{"compound": "MgFeIr intermetallic", "space_group": "Imma", "system": "parallel magnetic moments", "method": "LDA", "density of states N(E) averaged over approximately E_F ± 0.4 eV [states/eV per atom]": 0.849, "spin polarization around the Fermi energy [%]": -18.43, "largest local magnetic moment (spin contribution) [μB]": 1.740}
{"compound": "Y3Co7Pt2 intermetallic", "space_group": "R-3m", "method": "r²SCAN", "density of states N(E) averaged over approximately E_F ± 0.4 eV [states/eV per atom]": 0.852, "spin polarization around the Fermi energy [%]": -55.82, "elastic stiffness coefficient c11 [GPa]": 169.3, "elastic stiffness coefficient c12 [GPa]": 141.6, "elastic stiffness coefficient c13 [GPa]": 87.64, "elastic stiffness coefficient c33 [GPa]": 207.8}
{"compound": "Ir2Ga5 intermetallic", "space_group": "C2/c", "method": "GGA-PBEsol", "density of states N(E) averaged over approximately E_F ± 0.4 eV [states/eV per atom]": 0.196, "Voigt–Reuss–Hill shear modulus [GPa]": 68.32, "Young's modulus E in the Hill approximation [GPa]": 174.0, "Poisson's ratio from the Hill-averaged bulk and shear moduli": 0.274, "speed of sound (longitudinal, polycrystalline) [km s⁻¹]": 4.486, "v_t (polycrystal) [km s⁻¹]": 2.505}
{"compound": "Zn2In2GaGe", "space_group": "P-1", "system": "P-1 order with 33% unlike pairs", "method": "SOGGA", "density of states N(E) averaged over approximately E_F ± 0.4 eV [states/eV per atom]": 0.356}
{"compound": "Hf2ZrSnTe6S2", "space_group": "P2/m", "method": "TM", "density of states N(E) averaged over approximately E_F ± 0.4 eV [states/eV per atom]": 0.281}
{"compound": "HfZrTi2Ni4Si4", "space_group": "Cm", "system": "uniaxial strain ∥ [100]: +2.4%, transverse dimensions constant", "method": "v2-sregTM", "density of states N(E) averaged over approximately E_F ± 0.4 eV [states/eV per atom]": 0.673}
{"compound": "In4ZnS3 (indium zinc sulfide)", "space_group": "P2/c", "method": "vdW-DF-cx", "density of states N(E) averaged over approximately E_F ± 0.4 eV [states/eV per atom]": 0.290}
{"compound": "Mo2NbSnS8", "space_group": "Amm2", "system": "-1.6% uniaxial strain along [001]", "method": "rVV10", "density of states N(E) averaged over approximately E_F ± 0.4 eV [states/eV per atom]": 0.453, "energy relative to the unstrained structure [meV per atom]": 1.458, "tension-positive uniaxial stress [GPa]": -1.437}